{"compound": "amorphous InGaZnO4 of low density (5.53 g/cm³)", "system": "O atom (bonded to 3 In and 1 Zn; 3.68 Å from the defect) at an O vacancy (charge +2; the missing O was bonded to 3 In and 1 Ga; nearest metals Ga at 2.1 Å, In at 2.4 Å, In at 2.4 Å, In at 2.6 Å and In at 3.1 Å)", "method": "LAK on r²SCAN geometries", "remark": "such values missed their lab check; a learned potential made the glass", "C_Q (e²qQ/h) of ¹⁷O [MHz]": -0.96}